Simulation summary

zinc-blende GaP [F-43m, cubic], Ti on the Ga site, charge 0, spin 1/2, about D2 symmetry, nucleus: P with 4 Ga at 2.35 to 2.36 Å, 5.97 Å from the atom with the most spin, mean of 4 alike by HSE06 (remark: the isotropic part lacks core polarization) => isotropic ³¹P hyperfine coupling constant 2.71 MHz, ³¹P dipolar HFC A_dip (A∥ = A_iso + 2A_dip) 0.43 MHz